Simulation summary

| compound | space group | method | remark | formation energy per atom [eV atom⁻¹] |
|---|---|---|---|---|
| Cu3Pb3Se5Te | P3m1 | hybrid DFT (HSE06) | doubtful: it includes the strain energy of another functional's geometry | -0.22 |
| Si2H4O2SSe | Pc | optB88-vdW | doubtful: it includes the strain energy of another functional's geometry | -0.50 |